Simulation summary

ordered Sn₀.₅Si₀.₅O₂ [C2, no. 5], uniaxial strain ε = -1% along [100] by PBE => largest Si–ligand distance in the first coordination shell 1.642 Å, ⟨ε⊥⟩ 0.112 %
Ru₂IrNiSi₈ [P2/m, no. 10], (001) plane strained biaxially by +0.5% by r2SCAN => largest Si–ligand distance in the first coordination shell 2.957 Å, strain component in the direction normal to (001) -0.669 %
Sn₂PbSi [Pmm2, no. 25], (001) plane strained biaxially by -1.5% by PBE => largest Si–ligand distance in the first coordination shell 2.737 Å, strain component in the direction normal to (001) 1.507 %
SnZnSi₂O₆ [C2/c, no. 15], (100) plane strained biaxially by +2.25% by r2SCAN => largest Si–ligand distance in the first coordination shell 1.651 Å, strain component in the direction normal to (100) -1.569 %
SiGe3N4O2 [P1], -1.6% uniaxial strain along [010] by PBE => largest Si–ligand distance in the first coordination shell 1.746 Å, ⟨ε⊥⟩ 0.344 %
PbSiGe₆ [Amm2, no. 38], uniaxial strain ε = -1.6% along [010] by PBE => largest Si–ligand distance in the first coordination shell 2.525 Å, ⟨ε⊥⟩ 0.346 %
Sn₃GeSi₂N₈ [Imm2, no. 44], (010) plane strained biaxially by -1.6% by PBEsol => largest Si–ligand distance in the first coordination shell 2.023 Å, strain component in the direction normal to (010) 0.895 %
NdGeSi [Imma], -1.5% biaxial strain in the (001) plane by PBE => largest Si–ligand distance in the first coordination shell 2.472 Å, strain component in the direction normal to (001) 2.316 %